Calculated properties

ordered ZnSe0.25S0.75 (P-43m, no. 215), C_Zn, ordered alloy, chemical potentials referenced to the elemental phases by HSE06 (remark: not checked against measurements) => formation energy with Fermi level in mid gap 6.57 eV, most stable charge with Fermi level in mid gap 1 e, formation energy with Fermi level at valence band top (charge +2) 4.08 eV, formation energy with Fermi level at valence band top (charge +1) 5.06 eV, formation energy with Fermi level at valence band top (charge -1) 8.55 eV, formation energy with Fermi level at valence band top (charge -2) 11.11 eV
OH-terminated α-cristobalite SiO2(101) with 4.9 single Si-OH groups per nm², band of the bend of OH bonded to Si (mixed with the motion of the slab's own bonds; Si-O stretch of OH bonded to Si; the lower in wavenumber of 2 such; 2 modes per cell) at the reacting site before the step O-HfCl3* + N2H4 → O-HfCl2(NHNH2)* + HCl (earlier: HfCl4 binds at O-H and loses Cl as HCl), A_cell = 1.6 nm² by rev-vdW-DF2 (remark: not checked against measurements; less sure, as it couples to atoms that were held) => infrared intensity (per cell, field normal to the surface) 100 km/mol
product complex of the gas-phase abstraction Pt(CH3)2(cod) + F → Pt(cyclo[CH2CH2CHCHCH2CHCHCH])(CH3)2 + HF, doublet; cod: 1,5-cyclooctadiene by PW6B95-D3(BJ)//ωB97X-D3(BJ) (remark: not checked against measurements) => enthalpy at 298 K relative to the separated reactants -223.7 kJ/mol
wurtzite gallium mononitride (P6_3mc, no. 186), P_N, neutral charge state by r2SCAN + T-matrix (remark: not checked against measurements) => lowest resonant phonon-scattering frequency (sharp or broad, from the scattering phase shifts) 4.2 THz
amorphous ternary oxide containing gallium and zinc in a mole ratio of 1 to 1, O atom (bonded to 3 Ga; 3.59 Å from the defect) at interstitial H (charge -1; as H on metal; nearest metals Zn at 1.6 Å, Zn at 1.8 Å, Ga at 3.1 Å, Ga at 3.1 Å and Zn at 3.3 Å) by r2SCAN (remark: such values missed their lab check; a learned potential made the glass; usually not the lowest form at this charge) => quadrupole coupling C_Q of ¹⁷O 5.17 MHz, field-gradient asymmetry η 0.09
the reaction Rh(CH2CHCH2)2* + H* → Rh(CH2CHCH2)* + CH3CHCH2* on Rh(100) by harmonic transition-state theory on optB88-vdW//rev-vdW-DF2 (remark: the same calculation in rev-vdW-DF2 missed its lab check on barriers; the saddle is only one stage's, and another may be higher; DFT didn't follow the whole path) => log10 of the forward rate constant in s⁻¹ (200 °C, per site at unit coverages) 3.4, log10 of the forward rate constant in s⁻¹ (300 °C, per site at unit coverages) 5.1, log10 of the forward rate constant in s⁻¹ (400 °C, per site at unit coverages) 6.2, log10 of the backward rate constant in s⁻¹ (300 °C, per site at unit coverages) 7.3
2H-aluminium nitride, nearest-neighbor Y_Al–Mg_Al pair, lowest-energy structure taken separately for each charge by HSE06 (remark: not checked against measurements) => lowest principal value of the elastic dipole (positive if it expands the crystal) (charge +1, Fermi level at the valence band top) 20.2 eV, middle principal value of the elastic dipole (positive if it expands the crystal) (charge +1, Fermi level at the valence band top) 22.0 eV, highest principal value of the elastic dipole (positive if it expands the crystal) (charge +1, Fermi level at the valence band top) 24.5 eV
sinoite (disilicon dinitride oxide), nearest-neighbor Al_Si–Al_Si pair, C1-symmetric defect with net charge 0 by HSE06 at r2SCAN's lattice => bond length Al-O (at the defect) 1.678 Å